Within HSE, the (010) AsPd$_{2}$Te surface (space group P2$_{1}$/c, No. 14) (film 16.1 angstroms in thickness) is found to have a vacuum work function of 5.11 eV.
Tl2InWO3F3 (space group R3) was studied in r2SCANh, where its photon energy at which the absorption coefficient reaches 10 μm⁻¹ equals 3.663 eV, its reflectance at 589 nm equals 13.53 %, its real refractive index (589 nm) equals 2.163, its 589 nm extinction coefficient equals 0.000, its real refractive index (193 nm) equals 1.910 and its 193 nm extinction coefficient equals 1.106.
Within GGA-PBEsol, a (010)-oriented film of Nb$_{3}$Pd (slab thickness ca. 9 Å, Miller indices {110} in the underlying cubic lattice, Cr substitution at the outermost Nb positions) (remark: doubtful) is found to have a calculated energy gap of 0.00 eV.
the (11$\bar{2}$0) Bi$_{2}$Li$_{3}$Nd surface (space group P$\bar{3}$m1, No. 164) (film 4.7 angstroms in thickness) was studied in PBEsol+SOC, where its surface energy equals 0.62 J/m².